Calculated properties

compound & space group & method & result & experimental value \\
\hline
SnMn2CrC & P4/mmm & DFT (r2SCAN) & density 7.11 g/cm³; energy relative to the most stable decomposition products 18 meV/atom; cohesive energy 4.21 eV/atom; DOS(EF) 0.35 per eV per atom & - \\
WTe2 & Pnma & r²SCAN+D4 & cell volume per atom 26.6 Å^3/atom & - \\
LuSbO4 & I-4m2 & r²SCAN+rVV10 & net spin moment 0.00 μ_B/atom & - \\
scheelite-type HfSiO4 & I4_1/a & r²SCAN+rVV10 & density 7.76 g/cm³; energy relative to the most stable decomposition products 56 meV/atom; cohesive energy 7.27 eV/atom & density = 7.76 g/cm³ (scheelite type) \\
Nb3B2 & P4/mbm & DFT (PBE) & enthalpy of formation -0.66 eV/atom & - \\
(111) CsN3 surface & Pnma & r²SCAN+rVV10 & surface energy per unit area 0.18 J/m2 & - \\
L12 AlNi3 & - & DFT (PBEsol) & net spin moment 0.17 μ_B/atom & saturation moment per atom = 0.0575 μB (L12) \\
Ir electrode on −2%-strained, BO2-terminated BaZrO3 surface-modified with Ti & - & LDA & dead-layer equivalent oxide thickness 0.435 Å of SiO₂; work of separation 3.86 J/m2 & - \\
CuSe3I & Pmna & r²SCAN+rVV10 & net spin moment 0.00 μ_B/atom & - \\
Os4Mn5Re & Cmmm & DFT (r2SCAN) & enthalpy of formation -0.03 eV/atom & - \\
CdBr2 & P-3m1 & hybrid DFT (HSE06) & theoretical bandgap 4.07 eV & CdBr2 (R-3m): band gap = 4.5 eV \\
beta-LuBO3 & - & r²SCAN+rVV10 & density 6.96 g/cm³; energy relative to the most stable decomposition products 21 meV/atom; cohesive energy 7.25 eV/atom & LuBO3 (phase not stated): density = 6.9 g/cm³ \\